DFT results

Within r2SCAN+SOC, GeLi2MgS3Se (No. 1) is found to have a mixing enthalpy with respect to I-4 Li2MgGeS4 and I-4 Li2MgGeSe4 of 3.158 meV atom⁻¹.